We ran r2SCAN on the (01-12) facet of Ag3PdF8 (space group R-3m, No. 166) (terminated by a half-occupied layer of Ag over F) and found that its outward displacement of the outermost Ag atoms relative to the slab centre is -0.23 Å.
We ran r2SCAN on the (110) facet of zircon-type TbCrO4 (terminated by 2 O over TbCr, pattern: 1 of 2 that end so) and found that its outward displacement of the outermost O atoms relative to the slab centre is 0.05 Å.
We ran r2SCAN+rVV10 on the (001) surface of C6H8Li2O4 (space group P-1) (ending in H over H and 2 H) and found that its outward displacement of the outermost H atoms relative to the slab centre is -0.06 Å.
We ran r2SCAN+rVV10 on the (021) facet of NbSe5 (space group Cmcm, No. 63) (terminated by a half-occupied layer of Se over a half-occupied layer of Se and Se) and found that its outward displacement of the outermost Se atoms relative to the slab centre is -0.09 Å.
We ran r2SCAN on the (80-1) facet of V4W4Mo3 (space group C2/m, No. 12) (terminated by V4W4Mo3 over V4W4Mo3) and found that its outward displacement of the outermost W atoms relative to the slab centre is -0.06 Å, its outward displacement of the outermost Mo atoms relative to the slab centre is -0.03 Å and its outward displacement of the outermost V atoms relative to the slab centre is -0.11 Å.
When the (011) surface of MgFe(CO3)2 (space group P-1) (ending in 2 O over MgFeC2O2) is calculated with r2SCAN+U, the outward displacement of the outermost O atoms relative to the slab centre is -0.04 Å.
When the (10-10) facet of stumpflite (PtSb) (terminated by Sb over 2 Pt) is calculated with r2SCAN, the outward displacement of the outermost Sb atoms relative to the slab centre is -0.16 Å.
When the (100) facet of γ-Li3PO4 (terminated by Li2O2 over PO) is calculated with r2SCAN, the outward displacement of the outermost O atoms relative to the slab centre is -0.04 Å and the outward displacement of the outermost Li atoms relative to the slab centre is -0.17 Å.
We ran r2SCAN on the (010) facet of Sm3Ir2Si2 (space group Cmcm, No. 63) (terminated by 2 Sm over Ir) and found that its outward displacement of the outermost Sm atoms relative to the slab centre is -0.24 Å.
We ran r2SCAN+rVV10 on the (100) facet of NaCl-type SnSe (terminated by SnSe over SnSe) and found that its outward displacement of the outermost Sn atoms relative to the slab centre is -0.10 Å and its outward displacement of the outermost Se atoms relative to the slab centre is -0.11 Å.
We ran r2SCAN on the (010) facet of SrLa3O4Se3 (space group Amm2, No. 38) (terminated by SrLa3O4Se3 over SrLa3O4Se3) and found that its outward displacement of the outermost La atoms relative to the slab centre is -0.23 Å and its outward displacement of the outermost Sr atoms relative to the slab centre is -0.24 Å.
When the (103) facet of LaRu2As2 (space group I4/mmm, No. 139) (terminated by Ru over As) is calculated with r2SCAN, the outward displacement of the outermost Ru atoms relative to the slab centre is -0.48 Å.
We ran r2SCAN on the (01-15) facet of CaAg2(CO3)2 (space group R-3, No. 148) (terminated by O over O and O) and found that its outward displacement of the outermost O atoms relative to the slab centre is -0.23 Å.
When the (010) facet of TiW (space group Pmmn, No. 59) (terminated by TiW over TiW) is calculated with r2SCAN, the outward displacement of the outermost W atoms relative to the slab centre is -0.08 Å.
When the (100) surface of Zn2Ni3O8 (space group C2/m) (ending in Zn over 4 O) is calculated with r2SCAN+U, the outward displacement of the outermost Zn atoms relative to the slab centre is -0.76 Å.
When the (20-1) surface of Fe2VSe4 (space group C2/m) (ending in Se over Se and Fe) is calculated with r2SCAN, the outward displacement of the outermost Se atoms relative to the slab centre is 0.01 Å.
We ran r2SCAN+U on the (110) facet of MoSi2O6 (space group C2/c, No. 15) (terminated by O over MoO) and found that its outward displacement of the outermost O atoms relative to the slab centre is 0.07 Å.
We ran r2SCAN on the (001) facet of Zr2Te (space group Pnma, No. 62) (terminated by a half-occupied layer of Zr over Te) and found that its outward displacement of the outermost Zr atoms relative to the slab centre is -0.46 Å.
We ran r2SCAN on the (110) facet of Ta2Ni3S8 (space group Pbam, No. 55) (terminated by Ni over S, S and Ta) and found that its outward displacement of the outermost Ni atoms relative to the slab centre is -0.13 Å.
When the (100) surface of Sc5Sb4Te (space group I4/m) (ending in half a plane of ScTe over ScSb) is calculated with r2SCAN+rVV10, the outward displacement of the outermost Sc atoms relative to the slab centre is -0.31 Å and the outward displacement of the outermost Te atoms relative to the slab centre is 0.14 Å.
When the (100) facet of Sr3AsN (space group Pnma, No. 62) (terminated by 2 Sr over As) is calculated with r2SCAN+rVV10 (remark: The ionisation energy lies outside the usual range, so it may be wrong), the outward displacement of the outermost Sr atoms relative to the slab centre is -0.30 Å.
When the (10-11) facet of Sr3(BO3)P (space group P6_3/mmc, No. 194) (terminated by a half-occupied layer of P over Sr) is calculated with r2SCAN, the outward displacement of the outermost P atoms relative to the slab centre is -0.34 Å.
We ran r2SCAN on the (100) facet of CrP (space group Pnma, No. 62) (terminated by P over Cr) and found that its outward displacement of the outermost P atoms relative to the slab centre is -0.14 Å.
When the (0001) facet of CuAu3Te2 (space group R-3m, No. 166) (terminated by a half-occupied layer of Cu over Te) is calculated with r2SCAN+rVV10, the outward displacement of the outermost Cu atoms relative to the slab centre is -0.51 Å.